DFT results

DFT (LDA) gives Au7In3 [P-3c1] a D(E) averaged from about 0.4 eV below to about 0.4 eV above E_F of 0.258 states/eV per atom.
DFT (r2SCAN) predicts that the Co_Ru defect in RuNi7 [Fm-3m] (1/4 substitution) has a D(E) averaged from about 0.4 eV below to about 0.4 eV above E_F of 1.077 states/eV per atom, a spin polarization P close to the Fermi level of -67.05 %, a total spin magnetic moment of the cell of 28.33 μB and a maximum site-projected spin moment of 1.998 μB.
vdW-DF2 gives the Cu_Pd defect in Pd3Se8 [R-3] (1/9 substitution) a D(E) averaged from about 0.4 eV below to about 0.4 eV above E_F of 0.555 states/eV per atom.
hybrid DFT (HSE06) predicts that Ca3PtGa3Sn2 [P31m] has a D(E) averaged from about 0.4 eV below to about 0.4 eV above E_F of 0.287 states/eV per atom.
hybrid DFT (HSE06) predicts that a neutral Ag vacancy (site 1 of 3) in Ag5Al [Cmmm] (36-atom cell) (remark: doubtful) has a D(E) averaged from about 0.4 eV below to about 0.4 eV above E_F of 0.265 states/eV per atom.
DFT (r2SCAN) predicts that the Sb_Nb defect in A15 Nb3Au (doped with 8.33% antimony) has a D(E) averaged from about 0.4 eV below to about 0.4 eV above E_F of 0.919 states/eV per atom.
hybrid DFT (HSE06) predicts that the V_Fe[0] defect (next to 6 Fe, 4 Ti and 4 Zr) in ZrTi2Fe3 [P4/mmm] (supercell of 54 atoms) (remark: doubtful) has a D(E) averaged from about 0.4 eV below to about 0.4 eV above E_F of 0.193 states/eV per atom.
DFT-PBEsol predicts that Ni7SiAl8 [I4/mmm] (small pair separation) has a D(E) averaged from about 0.4 eV below to about 0.4 eV above E_F of 0.333 states/eV per atom and an E(pair) − E(isolated defects) of 0.080 eV.
rSCAN gives TiFeAs [P-62m] a D(E) averaged from about 0.4 eV below to about 0.4 eV above E_F of 0.745 states/eV per atom.
DFT-PBEsol predicts that a neutral Hf vacancy in Hf3CrAl3Ge2 [P31m] (27-atom cell) has a D(E) averaged from about 0.4 eV below to about 0.4 eV above E_F of 0.498 states/eV per atom, a spin polarization P close to the Fermi level of -22.64 %, a total spin magnetic moment of the cell of 3.116 μB and a maximum site-projected spin moment of 1.765 μB.
HISS predicts that the Li_Au defect (site 2 of 3) in Pd2Au5Zn [Pbam] (doped with 5% lithium) has a D(E) averaged from about 0.4 eV below to about 0.4 eV above E_F of 0.202 states/eV per atom.
rVV10 gives the Ta_Mo[0] defect in TiMo2TaS8 [P-6m2] (supercell of 36 atoms) a D(E) averaged from about 0.4 eV below to about 0.4 eV above E_F of 0.423 states/eV per atom.